compound	space group	theory	remark	energy of mixing from Cd2ZnTe3 and Hg2ZnTe3 in the Cc structure [meV/atom]
CdHgZnTe3	P1	HSE	doubtful: it includes the strain energy of another functional's geometry	0.718